First-principles data

Formula  Method  Remark  Result
P6/mmm SrAg5(11-21) on Ia-3 Lu2O3(100)  r2SCAN+rVV10 with HSE06 band edges  this method failed a lab check: a barrier's change between two metals on one substrate  barrier height Φ<sub>Bn</sub> 2.04 eV; barrier height Φ<sub>Bp</sub> 3.68 eV
Pnma HfSi(210)/Pca2<sub>1</sub> HfO<sub>2</sub>(100) Schottky contact  r2SCAN+rVV10 with HSE06 band edges  this method failed a lab check: a barrier's change between two metals on one substrate  barrier height Φ<sub>Bn</sub> 1.83 eV; barrier height Φ<sub>Bp</sub> 4.21 eV
P4/nmm ZrSiSe(001)/Fddd Sc<sub>2</sub>S<sub>3</sub>(001) Schottky contact  r2SCAN+rVV10 with HSE06 band edges  this method failed a lab check: a barrier's change between two metals on one substrate  barrier height Φ<sub>Bn</sub> 0.94 eV; barrier height Φ<sub>Bp</sub> 0.99 eV
Ca on InAs(110)  r2SCAN with HSE06 band edges  this method failed a lab check: a barrier's change between two contacts on one III–V crystal; this method failed a lab check: a barrier's change between two nitrides or other such compounds on Si or Ge  barrier height Φ<sub>Bn</sub> -0.35 eV; barrier height Φ<sub>Bp</sub> 0.60 eV
I4/mmm In(101)/Pn-3m Cu<sub>2</sub>O(111) Schottky contact  r2SCAN+rVV10 with HSE06 band edges  this method failed a lab check: a barrier's change between two metals on one substrate  barrier height Φ<sub>Bn</sub> 0.58 eV; barrier height Φ<sub>Bp</sub> 1.38 eV
I4/mmm WSi<sub>2</sub>(001)/P-4m2 HgCdTe<sub>2</sub>(001) [zincblende (100)] Schottky contact  r2SCAN+rVV10 with HSE06 band edges  this method failed a lab check: a barrier's change between two metals on one substrate  barrier height Φ<sub>Bn</sub> -0.37 eV; barrier height Φ<sub>Bp</sub> 0.80 eV
P4/mmm FePt(101)/C2/c Y<sub>2</sub>SiO<sub>5</sub>(11-1) Schottky contact  r2SCAN+rVV10 with HSE06 band edges  this method failed a lab check: a barrier's change between two metals on one substrate  barrier height Φ<sub>Bn</sub> 2.83 eV; barrier height Φ<sub>Bp</sub> 3.73 eV
SnO(001)–Pb(001) interface  r2SCAN+rVV10 with HSE06 band edges  -  barrier height Φ<sub>Bn</sub> -0.16 eV
Tl(0001)/single-layer MoSi<sub>2</sub>N<sub>4</sub> contact  r2SCAN+rVV10 with HSE06 band edges  this method failed a lab check: a barrier's change between two contacts, against spectra  barrier height Φ<sub>Bn</sub> 0.06 eV; barrier height Φ<sub>Bp</sub> 2.317 eV
Cmcm Fe<sub>3</sub>Al<sub>2</sub>Si<sub>4</sub>(001)/P6<sub>3</sub>/mmc LaSeF(0001) Schottky contact  r2SCAN+rVV10 with HSE06 band edges  this method failed a lab check: a barrier's change between two metals on one substrate  barrier height Φ<sub>Bn</sub> -0.01 eV; barrier height Φ<sub>Bp</sub> 2.46 eV
Pa-3 PdSb<sub>2</sub>(110)/P4<sub>2</sub>/mnm NiF<sub>2</sub>(110) Schottky contact  r2SCAN+rVV10 with HSE06 band edges  this method failed a lab check: a barrier's change between two metals on one substrate  barrier height Φ<sub>Bn</sub> 2.62 eV; barrier height Φ<sub>Bp</sub> 3.36 eV
interface between a-Ge<sub>0.6</sub>Si<sub>0.4</sub>O<sub>2</sub> and InGaP<sub>2</sub>  r2SCAN with hybrid band edges  a learned potential made the glass; this method failed its lab check  barrier height for electrons going from InGaP<sub>2</sub> to Ge<sub>0.6</sub>Si<sub>0.4</sub>O<sub>2</sub> 2.115 eV; barrier height for holes going from InGaP<sub>2</sub> to Ge<sub>0.6</sub>Si<sub>0.4</sub>O<sub>2</sub> 3.945 eV
Ti(0001) on HfSiO4(100) (zircon structure)  r2SCAN+rVV10 with HSE06 band edges  -  barrier height Φ<sub>Bn</sub> 2.29 eV
ZrCo on 4H-SiC(000-1)  r2SCAN with HSE06 band edges  this method failed its lab check  barrier height Φ<sub>Bn</sub> 1.34 eV; barrier height Φ<sub>Bp</sub> 1.80 eV
YSi–Si(111) interface, with segregated Sn  r2SCAN with HSE06 band edges  this method failed its lab check  barrier height Φ<sub>Bn</sub> 0.43 eV; barrier height Φ<sub>Bp</sub> 0.69 eV
I4<sub>1</sub>/amd Zr<sub>9</sub>S<sub>2</sub>(001)/P4<sub>2</sub>/mnm SnO<sub>2</sub>(100) Schottky contact  r2SCAN+rVV10 with HSE06 band edges  this method failed a lab check: a barrier's change between two metals on one substrate  barrier height Φ<sub>Bn</sub> -0.54 eV; barrier height Φ<sub>Bp</sub> 3.39 eV
Pm-3m HfRu(110)/P4<sub>2</sub>/mnm MgF<sub>2</sub>(110) Schottky contact  r2SCAN+rVV10 with HSE06 band edges  this method failed a lab check: a barrier's change between two metals on one substrate  barrier height Φ<sub>Bn</sub> 2.94 eV; barrier height Φ<sub>Bp</sub> 6.69 eV
Lu<sub>3</sub>Si<sub>5</sub>–Si(111) interface, with segregated Cl  r2SCAN with HSE06 band edges  this method failed its lab check  barrier height Φ<sub>Bn</sub> 0.37 eV; barrier height Φ<sub>Bp</sub> 0.75 eV
Ca<sub>2</sub>N–Ge(111) interface  r2SCAN with HSE06 band edges  this method failed its lab check  barrier height Φ<sub>Bn</sub> 0.57 eV; barrier height Φ<sub>Bp</sub> 0.09 eV
Ga–CdSe(000-1) interface  r2SCAN with HSE06 band edges  this method failed a lab check: a barrier's change between two contacts on one III–V crystal; this method failed a lab check: a barrier's change between two nitrides or other such compounds on Si or Ge  barrier height Φ<sub>Bn</sub> -0.22 eV; barrier height Φ<sub>Bp</sub> 1.63 eV
Fm-3m GdSb(100)/Pnma BaCl<sub>2</sub>(100) Schottky contact  r2SCAN+rVV10 with HSE06 band edges  this method failed a lab check: a barrier's change between two metals on one substrate; 4f levels left out  barrier height Φ<sub>Bn</sub> 1.75 eV; barrier height Φ<sub>Bp</sub> 4.50 eV
Tl–Ge(110) interface  r2SCAN with HSE06 band edges  -  barrier height Φ<sub>Bn</sub> 0.57 eV; barrier height Φ<sub>Bp</sub> 0.09 eV
Zr5Si3 on Si(111), with segregated As  r2SCAN with HSE06 band edges  this method failed its lab check  barrier height Φ<sub>Bn</sub> 0.43 eV; barrier height Φ<sub>Bp</sub> 0.68 eV
monolayer WSe2 on Mg(0001)  r2SCAN+rVV10 with HSE06 band edges  this method failed a lab check: a barrier's change between two contacts, against spectra  barrier height Φ<sub>Bn</sub> 0.635 eV; barrier height Φ<sub>Bp</sub> 1.114 eV